Simulation summary

* clean Rh(111) surface, reacted O3 (split into O (on Rh) and O2 (on Rh)), adsorbate coverage of 1.01 per nm²: r²SCAN on r²SCAN+rVV10 geometries (remark: other products may be lower) work function after adsorption 5.56 eV
* removal of one neutral CO fragment from the free RuI2(CO)⁻ ion to leave RuI2⁻: ωB97M-V//ωB97X-D3(BJ) (remark: not checked against measurements) 0 K dissociation energy 1.56 eV
* β-Si3N4 in P63/m, Au on Si's site, net spin 1 μB at charge 0 and 0 μB at charge -1: DD-r²SCAN (remark: the spin is unsure) (0/-) level relative to the valence band maximum 1.75 eV, (0/-) level's depth below the conduction band minimum 5.20 eV
* SiHCl2 on Si-terminated NbSi2(10-12): rev-vdW-DF2 minimum Si-Si bond length between adsorbate and surface 2.33 angstrom, nearest-neighbour Si_ads–Nb_surf distance 2.81 angstrom, nearest-neighbour H_ads–Nb_surf distance 2.02 angstrom, r(Cl–Si) within the adsorbate 2.07 angstrom, r(Si–H) within the adsorbate 1.59 angstrom